Simulation summary

- 4H-SiC (P63mc), B on C's site next to Ge on Si's site, 4H polytype, charge 0, spin 1/2, on the hexagonal site of Si and the quasi-cubic site of C, about C1 symmetry, nucleus: Si with 3 C at 1.87 to 1.90 Å and 1 B at 1.98 Å, 1.98 Å from the atom with the most spin: r²SCAN on HSE06 geometries (remark: the isotropic part lacks core polarization) ²⁹Si isotropic hf coupling (Axx + Ayy + Azz)/3 -22.6 MHz, anisotropic ²⁹Si hyperfine constant b (A∥ = a + 2b) -16.6 MHz